First-principles data

* orthorhombic LaHP2O7·3H2O (Aea2): r2SCAN+rVV10 mean electron mass 15.00 electron masses
* orthorhombic Na8Sb2Se (Immm): HSE computed least direct gap 0.98 eV, computed band gap with spin-orbit coupling 0.86 eV, computed least direct gap with spin-orbit coupling 0.87 eV
* MnNiCu2 (I4/mmm): r²SCAN width of hyperbolic range 0.00 eV, mean interband ε2 from 800 to 2500 nm 18
* tetragonal SmZn12 (I4/mmm): r²SCAN (remark: metallic, and in good metals electrons carry most of the heat) bulk over shear modulus 1.54, longitudinal sound speed 4.74 km/s, transverse sound speed 2.80 km/s, mean sound speed 3.10 km/s, Debye temperature 372 K, minimum lattice thermal conductivity 0.93 W/(m K)
* LaMnF7 (P21/c): r2SCAN+U mean Bader charge (La) 2.44 e, mean Bader charge (Mn) 2.31 e, mean Bader charge (F) -0.68 e
* monoclinic KIn3Cl4 (P2/c): r2SCAN+rVV10 band centre from the valence band top (filled shells, Cl 3p) -3.20 eV
* cubic NaSi17 (Fd-3m): r²SCAN electrons per atom (filled shells, Si 3p) 2.8, band centre from the Fermi level (filled shells, Si 3p) -4.14 eV
* Ca4Fe9O17 (P1): r2SCAN+U bulk modulus 145 GPa
* tetragonal CsRb2SbSe4 (I-4): r2SCAN+rVV10 energy of formation -0.94 eV per atom
* tetragonal magnesium bismuthate (P4_2/mnm): r²SCAN field gradient Vzz (Bi) -12.8 ×10²¹ V/m², field gradient's asymmetry (Bi) 0.82, quadrupole coupling size (Bi) 131 MHz, highest NQR line (Bi) 20.6 MHz, field gradient Vzz (Mg) 0.67 ×10²¹ V/m², field gradient's asymmetry (Mg) 0.63
* LiHoAuAl (F-43m): HSE (remark: 4f levels left out) computed band gap 0.47 eV
* tetragonal Rb2K3S3 (I4/m): r2SCAN+rVV10 electron mass (along c) 0.25 m_e
* tetragonal NiAu2Zn (P4/mmm): r²SCAN bulk modulus 162 GPa
* monoclinic Tl2BeCl4 (P2_1/m): r²SCAN r2SCAN gap without the coupling 4.08 eV
* monoclinic Rb3NdTm2O6 (C2/m): r²SCAN mean electron mass 0.62 electron masses
* orthorhombic KYbMo2O8 (Pbcn): r²SCAN computed least direct gap 0.80 eV, computed band gap with spin-orbit coupling 0.73 eV